Calculated properties

r²SCAN run on wurtzite magnesia in P63mc, hexagonal, (11-20) surface plane, film thickness 6.6 Å finished: VBM depth below vacuum = 5.9 eV; vs experimental value: MgO (Fm-3m): ionisation energy 9.1 eV (UPS)
HSE06@PBE run on MgZnSe2 in R3m, rhombohedral, (11-20) surface plane, film thickness 4.0 Å finished: EA = 3.0 eV
PET-OMAD-S (machine-learned potential) run on ScSbSeTe2 in R3m, P substituting for Te (next to 3 Sc), 1 in 14 (remark: doubtful: it includes the strain energy of another functional's geometry) finished: substitution energy = 1.2 eV
RPBE run on Mg3Ni20B6 in Fm-3m, cubic, Co-for-Ni substitution (Co(Ni)) (14-fold site), 1/20 substitution (remark: doubtful: it includes the strain energy of another functional's geometry) finished: substitution energy = 0.4 eV
PBEsol run on LaAu3 in P63/mmc, hexagonal, (0001) surface plane, film thickness 4.7 Å finished: electron work function = 4.1 eV
rev-vdW-DF2 run on Ge2SSe in Pmc21, orthorhombic, atomically thin sheet, number of layers: 4 (remark: doubtful) finished: energy of cleavage = 0.5 J m-2
LDA run on MoGeSi in I4mm, tetragonal, (110) surface plane, film thickness 4.6 Å finished: mean density of states in a window of roughly ±0.2 eV centred on EF = 0.769 states/eV per atom
HSE06@PBE run on MgCdZnO3 in P3m1, trigonal, neutral O monovacancy (V(O)) (next to 1 Cd and 3 Mg), periodic cell with 24 atoms finished: theoretical largest energy gap near the Fermi level = 1.988 eV, theoretical energy separation between the highest filled and lowest empty states = 1.988 eV
r²SCAN run on In2AlP2As in Cm, monoclinic, (010) surface plane, film thickness 8.2 Å finished: VBM depth below vacuum = 5.5 eV
PET-OMat-S (machine-learned potential) run on Sn2Pb6Se5TeS2 in Pm, monoclinic finished: heat of formation = -0.5 eV/atom
PBEsol run on yttrium orthotantalate (YTaO4) in I-4m2, tetragonal, (100) surface plane, film thickness 8.0 Å (remark: doubtful: it includes the strain energy of another functional's geometry) finished: surface energy γ = 0.7 J m-2
PBE run on Co2AlSi2 in P-3m1, (11-20) surface, 5.8 Å film (remark: doubtful: it includes the strain energy of another functional's geometry) finished: surface energy γ = 1.7 J m-2
PBEsol+D3 run on CdZn4S5 in Cm, neutral Cd-on-Zn antisite (site 1 of 4), 30-atom cell, from the pure elements (remark: doubtful: it includes the strain energy of another functional's geometry) finished: formation enthalpy = 0.3 eV
PBE run on LaSi2NbO8 in I-4m2, tetragonal, neutral Nb on the Si site (Nb(Si)) (site 1 of 2), periodic cell with 36 atoms finished: total spin magnetic moment of the cell = 1 Bohr magnetons, largest atomic spin magnetic moment = 0.182 Bohr magnetons
LDA run on TiTa2Al9 in C2/m finished: heat of formation = -0.4 eV/atom
r²SCAN run on Ti2HfCN2 in P3m1, neutral Hf vacancy, 24-atom cell finished: mean density of states in a window of roughly ±0.4 eV centred on EF = 0.251 states/eV per atom
PBE+D3(BJ) run on GaAlN2 in P3m1, (11-20) surface, 4.7 Å film finished: VBM depth below vacuum = 5.4 eV
rigid-ion Morse (force field) run on Ba2SrTi3O9 in P-3m1, trigonal finished: atomic volume = 13 Å³ per atom
PBE run on ReWMoO9 in P2/m, monoclinic finished: average nearest-neighbor distance around W (CN = 6) = 1.918 Å, average nearest-neighbor distance around Re (CN = 6) = 1.895 Å
PBE run on ScAlN2, (11-20)-oriented slab, roughly 9 Å in thickness, a {110} face of the cubic parent, outermost aluminum substituted with indium finished: EA = 3.2 eV
PBE+D3(BJ) run on InBP2 in P3m1, trigonal, (11-20) surface plane, film thickness 3.7 Å (remark: doubtful: it includes the strain energy of another functional's geometry) finished: surface energy γ = 0.3 J m-2
PBEsol run on Co3NiAl4 in Im-3m, cubic finished: atomic volume = 11 Å³ per atom
MACE-MPA-0+D3(BJ) (machine-learned potential) run on MgZnSiO4 in I212121 finished: heat of formation = -2.6 eV/atom
PBEsol+D3(BJ) run on Ga2AlP3 in I-4m2, (100) surface, 7.7 Å film finished: EA = 4.2 eV
PBE0@PBE run on InAlN2 in I-42d, tetragonal, (110) surface plane, film thickness 10.1 Å finished: theoretical lowest direct bandgap = 2.875 eV; vs experimental value: Al0.5In0.5N (alloy, wurtzite, P63mc): optical gap 2.56 eV (film, sputtered on sapphire, degenerate n-type 10^20-10^21 cm-3, Burstein-Moss shifted)
PBEsol run on LiNbS3 in R-3, rhombohedral, (11-20) surface plane, film thickness 9.2 Å finished: VBM depth below vacuum = 6.3 eV
PET-OMAD-S (machine-learned potential) run on In6P4SbAs in C222, orthorhombic finished: bulk modulus B0 = 57 GPa
PET-OMat-S (machine-learned potential) run on SrCuZnGe2 in I-4m2, tetragonal finished: modulus of rigidity (Hill average) = 35.35 GPa, isotropic Young's modulus in the Voigt–Reuss–Hill (VRH) scheme = 88.92 GPa, elastic tensor component C11 = 117.6 GPa, elastic tensor component C12 = 25.35 GPa, elastic tensor component C13 = 37.55 GPa, elastic tensor component C33 = 114.8 GPa
rVV10 run on GeBiSbTe4 in R3m, sheet, 2 layers finished: energy of cleavage = 0.5 J m-2
PET-OMat-S (machine-learned potential) run on TaSiC2 in P63mc, N substituting for C (next to 3 Si and 1 Ta), 1 in 16 finished: substitution energy = -1.3 eV
LDA run on wurtzite cadmium(II) telluride in P63mc, hexagonal, (10-10) surface plane, film thickness 4.0 Å finished: VBM depth below vacuum = 5.6 eV; vs experimental value: CdTe (F-43m): ionisation energy 5.7 eV
PBE run on Li2BiNbO6 in R-3, rhombohedral, (11-20) surface plane, film thickness 5.3 Å finished: VBM depth below vacuum = 6.7 eV